First-principles data

According to r2SCAN+rVV10, Hg2SeTe in R3m, no. 160 (remark: doubtful) has a volume of 26 Å³/atom.